DFT results

[r²SCAN+rVV10] (benzene)(1,3-cyclohexadiene)ruthenium adsorbed on bare TiN(100), coverage 0.86 per nm², intact (remark: partly dissociated, with a bond stretched by over 18%): shortest C(adsorbate)-Ti(surface) bond length = 2.56 Å, shortest H(adsorbate)-Ti(surface) bond length = 2.19 Å, shortest Ru(adsorbate)-N(surface) bond length = 2.08 Å, largest change in Ru-C bond length on adsorption = 2.147 Å, largest change in carbon-carbon bond length on adsorption = -0.049 Å, largest change in C-H bond length on adsorption = 0.010 Å